## Ba5Sb2O2 (No. 123)
r²SCAN results
electron density-of-states effective mass: 0.31 m_0
hole density-of-states effective mass: 0.60 m_0
minimum energy separation to the next conduction band for states near the CBM: 0.55 eV
m*e along the lightest axis: 0.18 m_0
m*e along the heaviest axis: 0.48 m_0
absolute CBM offset between spin channels: 0.00 eV

## wurtzite-stannite Cu2MgSiS4
r2SCAN, without spin-orbit coupling, at 300 K results
electron density-of-states effective mass: 0.29 m_0
hole density-of-states effective mass: 1.61 m_0